Calculated properties

francium vanadium telluride (FrVTe₂) [C2/c, no. 15], (001) facet, film thickness 11.3 Å / r²SCAN / mean distance to the closest neighbouring atom: 2.945 Å / geometric slab thickness excluding atomic radii: 10.81 Å / smallest interatomic separation: 2.482 Å
ScAu2Zn2Ga [P-3m1], (11-20) surface, 8.9 Å film / r²SCAN / mean distance to the closest neighbouring atom: 2.699 Å / geometric slab thickness excluding atomic radii: 6.936 Å / smallest interatomic separation: 2.570 Å
scandium palladium aluminum silicide (Sc₃Pd₂Al₃Si) [P6̄2m, no. 189], (101̄0) facet, film thickness 18.4 Å / r²SCAN / mean distance to the closest neighbouring atom: 2.658 Å / geometric slab thickness excluding atomic radii: 16.93 Å / smallest interatomic separation: 2.553 Å
ClF₂K(112̄0) slab [R3̄m, no. 166], film thickness 8.6 Å / HSE06 / mean distance to the closest neighbouring atom: 2.038 Å / geometric slab thickness excluding atomic radii: 6.482 Å / smallest interatomic separation: 1.846 Å
ordered Rb₀.₅Na₂.₅As(010) slab [Immm, no. 71], film thickness 4.5 Å / HSE06 / mean distance to the closest neighbouring atom: 2.999 Å / geometric slab thickness excluding atomic radii: 3.016 Å / smallest interatomic separation: 2.842 Å
CSi₃Sn₂(010) slab [Cm, no. 8], film thickness 3.8 Å / r²SCAN / mean distance to the closest neighbouring atom: 2.059 Å / geometric slab thickness excluding atomic radii: 3.547 Å / smallest interatomic separation: 1.796 Å
Pd2Al [Pnma], (001) surface, 3.9 Å film / r²SCAN / mean distance to the closest neighbouring atom: 2.459 Å / geometric slab thickness excluding atomic radii: 2.820 Å / smallest interatomic separation: 2.376 Å
chromium platinum boride (Cr₂Pt₆B) [Fm3̄m, no. 225], (111) facet, film thickness 13.8 Å / PBEsol / mean distance to the closest neighbouring atom: 2.224 Å / geometric slab thickness excluding atomic radii: 11.58 Å / smallest interatomic separation: 2.050 Å